Simulation summary

Formula & Case & Theory & Remark & Result \\
\hline
elementary step CO* → C* + O* on a TaSi$_2$(10$\bar{1}$2) slab with Si termination and 15.7 Si/nm² precoverage & 1.53 nm² cell & harmonic transition-state theory on rev-vdW-DF2 & this method missed its lab check on clean surfaces' barriers; the layer has a lower arrangement that the search missed; the saddle has no imaginary mode on a rigid slab; the surface itself rearranges; the layer is metastable & base-10 logarithm of the reactive sticking coefficient at 300 °C -1.7 \\
CH$_3$CH$_2$OH* → CH$_3$CH$_2$O* + H* on EtCp-precovered Rh(111) (1.9 EtCp/nm²) & 1.57 nm² cell & harmonic transition-state theory on rev-vdW-DF2 & this method missed its lab check on clean surfaces' barriers; any barrier to entering the layer is left out & log10 of the reactive uptake coefficient at 300 °C, excluding site blocking by the layer -2.9 \\
elementary step MoF$_6$* → MoF$_5$* + F* on Si-terminated MoSi$_2$(112) (tetragonal phase) at an initial F* coverage of 14.5 nm⁻² & 1.24 nm² cell & harmonic transition-state theory on r2SCAN+rVV10//rev-vdW-DF2 & the same calculation in rev-vdW-DF2 missed its lab check on clean surfaces' barriers; the layer has a lower arrangement that the search missed; the surface itself rearranges; counts from the reactant's rearranged layer; the top may be too high, as its layer is in a higher form than the reactant's; may include a further rebuilding of the surface; any barrier to entering the layer is left out; no saddle was found on the path & log10 of the reactive uptake coefficient at 300 °C, excluding site blocking by the layer 0.0 \\
surface reaction N$_2$H$_4$(ads) → 2 NH$_2$(ads) on Ir(211) with CH$_2$CHCH$_2$ preadsorbed at a coverage of 1.8 nm⁻² & 1.09 nm² cell & harmonic transition-state theory on RPBE//rev-vdW-DF2 & any barrier to entering the layer is left out & log10 of the reactive uptake coefficient at 300 °C, excluding site blocking by the layer -0.4 \\
decomposition of surface-bound CH$_3$OH to surface-bound CH$_3$O and H on Ru(0001) with 2.9 coadsorbed PF$_3$ per nm² & 1.02 nm² cell & harmonic transition-state theory on r2SCAN+rVV10//rev-vdW-DF2 & the same calculation in rev-vdW-DF2 missed its lab check on clean surfaces' barriers; any barrier to entering the layer is left out & log10 of the reactive uptake coefficient at 300 °C, excluding site blocking by the layer -1.1 \\
decomposition of surface-bound HCHO to surface-bound HCO and H on Mo(110) with 1.7 coadsorbed C$_6$H$_6$ per nm² & 1.75 nm² cell & harmonic transition-state theory on rev-vdW-DF2 & this method missed its lab check on clean surfaces' barriers; any barrier to entering the layer is left out & log10 of the reactive uptake coefficient at 300 °C, excluding site blocking by the layer 0.0 \\